Simulation summary

A Hf atom (in C9H17HfN2; bonded to 2 N and 5 C, and to 2 O of the surface) of the adsorbed product of the step O-H* + HfCp(NMe2)3 → O-Hf(C5H5)(NMe2)2* + HNMe2 on hydroxyl-covered monoclinic HfO2(-111) with OH densities of 2.3 nm⁻² (terminal) and 2.3 nm⁻² (bridging) (areal coverage of 0.76 per square nanometer) was studied in r2SCAN ΔSCF on r2SCAN+rVV10 geometries (remark: not checked against measurements; the product may have lower forms; less sure for a transition metal in a compound), where its Hf 4f7/2 BE shift vs. Hf bound to 3 N and 5 C in CpHf(NMe2)3 vapor equals 0.61 eV, its initial-state part of the Hf 4f7/2 shift (relative to Hf bonded to 3 N and 5 C in gaseous HfCp(NMe2)3) equals 1.54 eV and its final-state (screening) part of the Hf 4f7/2 shift (relative to Hf bonded to 3 N and 5 C in gaseous HfCp(NMe2)3) equals -0.93 eV.